Calculated properties

- Al2PAs in P3m1, No. 156, substitutional Te impurity at the As site, substituted fraction x = 1/9: PBE (remark: doubtful) energy of substitution 1.30 eV
- GeSi2N4 in P21/m, (010) surface, 4.4 Å film: LDA conduction band minimum below the vacuum level 5.45 eV
- Mn3Ir in P6_3/mmc, No. 194: PBE atomic volume 11.7 Å3/atom
- Al5GaN6 in P31m, No. 157, substitutional C impurity at the N site (site 3 of 3), 5.56% C doping: PBEsol calculated largest energy gap near the Fermi level 3.226 eV, calculated E_LUMO − E_HOMO 0.000 eV
- W2S3Se in C2/m, No. 12, two-dimensional (2D) nanosheet, 2-layer slab: optB88-vdW calculated minimum direct energy gap 1.652 eV
- (11-20) InGaZnO4 surface in R3m, No. 160, 8.2 Å thick film: PBE calculated minimum direct energy gap 1.755 eV; vs experiment: bulk InGaZnO4 (R-3m): band gap = 3.5 eV (single crystal)
- Ga4Al2P5As in Pmm2, No. 25, neutral P vacancy (site 1 of 5), 48-atom supercell, referenced to the pure elements: MACE-MPA-0+D3(BJ) (machine-learned potential) energy of formation 2.71 eV
- Sb, slab cut parallel to the (11-20) plane, thickness ~11 Å, Ge replacing the outermost Sb atoms: HSEsol (remark: doubtful: this k-mesh is coarse for a metal) work function φ 4.45 eV
- (11-20) NbVN2 surface in P-6m2, No. 187, 7.2 Å thick film: PBE avg. NN distance rNN 2.032 Å, film thickness measured between the outermost atomic centers 5.730 Å, minimum interatomic distance 1.911 Å
- 2H-SiC in P63mc, neutral Si-on-C antisite, under -0.75% of biaxial strain in the (0001) plane, 36-atom cell, C-rich: RPBE (remark: doubtful: it includes the strain energy of another functional's geometry) energy of formation 5.42 eV
- InAl2Ga3N6 in P1, No. 1: PBE (remark: doubtful: it includes the strain energy of another functional's geometry) mixing enthalpy with respect to R3 InGa5N6 and R3 InAl5N6 -3.521 meV atom⁻¹
- AgAl in P3m1, No. 156: PBEsol unit-cell parameter a 2.895 Å, c-axis lattice parameter 18.01 Å